First-principles data

Formula & Symmetry & System & Functional & Remark & Result \\
\hline
La2NiAl4Ge2 & I4/mmm & (101) surface, ending in Al over Ge & DFT-r2SCAN & - & specific surface energy 1.13 J/m^2 \\
olivine-type magnesium thioaluminate & - & aluminum-on-sulfur antisite (Al$_{\mathrm{S}}$), multiplicity 4, Wyckoff letter c, fractional position 0.07, 0.25, 0.77 & DFT-HSE06 & further charges may be stable & transition level ε(0/1-) measured from the VBM 3.15 eV; transition level ε(0/1-) measured down from the CBM 0.91 eV; transition level ε(1-/2-) measured from the VBM 3.64 eV; transition level ε(1-/2-) measured down from the CBM 0.42 eV; transition level ε(2-/3-) measured from the VBM 3.68 eV; transition level ε(2-/3-) measured down from the CBM 0.39 eV \\
La$_{3}$Au$_{3}$Bi$_{4}$ (100) & I-43d & a half-occupied layer of La$_{2}$Au$_{2}$ termination above 2 Bi, from the bulk band edges & r2SCAN+rVV10 & - & ionization potential 4.11 eV \\
LaAgO$_{2}$ (10-11) & P6$_{3}$/mmc & a half-occupied layer of La termination above O & DFT-r2SCAN & - & displacement of surface lanthanum atoms away from the middle of the slab -0.22 angstrom \\
triclinic bismuth niobate & - & fluorine incorporated on the oxygen sublattice (F$_{\mathrm{O}}$), 2i position, fractional coordinates 0.46, 0.17, 0.86 & r2SCAN with HSE06 band edges & further charges may be stable & zero-phonon line for hole capture in charge state 0 3.31 eV; Franck–Condon relaxation energy on hole trapping by the 0 charge state 0.65 eV; avg. phonon energy (h⁺ capture at q = 0) 82 meV; lower limit on the Huang–Rhys factor for hole capture by a center of charge 0 7.9; classical barrier ΔE$_{b}$ for non-radiative hole capture in the 0 charge state 2.74 eV; PL band maximum ħω_max for radiative capture of a VBM hole in charge state 0 2.67 eV \\
rutile (titanium dioxide) & - & gallium incorporated on the titanium sublattice neighboring gallium incorporated on the titanium sublattice (Ga$_{\mathrm{Ti}}$–Ga$_{\mathrm{Ti}}$) & DFT-r2SCAN & sensitive to the host's soft mode; Ga_Ti–Ga_Ti can rearrange into a lower defect & association energy (Ga$_{\mathrm{Ti}}^{1-}$ + Ga$_{\mathrm{Ti}}^{1-}$ ⇌ (Ga$_{\mathrm{Ti}}$–Ga$_{\mathrm{Ti}}$)$^{2-}$, positive means attraction) 0.14 eV \\
CrIr$_{3}$ & Pm-3m & neutral iridium vacancy (V$_{\mathrm{Ir}}$), iridium-rich environment & DFT-r2SCAN & - & defect formation energy (no ionic relaxation) 2.84 eV; change in net magnetisation 0.9 Bohr magnetons \\
4H-silicon carbide & - & fluorine in an interstitial position neighboring titanium incorporated on the silicon sublattice (F$_{\mathrm{i}}$–Ti$_{\mathrm{Si}}$) & DFT-HSE06 & - & association energy (p-type limit, E$_{F}$ = E$_{v}$, positive means attraction) 1.29 eV; association energy (E$_{F}$ = E$_{v}$ + E$_{g}$/2, positive means attraction) 0.66 eV; association energy (n-type limit, E$_{F}$ = E$_{c}$, positive means attraction) 0.53 eV; association energy (neutral defects, positive means attraction) 0.74 eV \\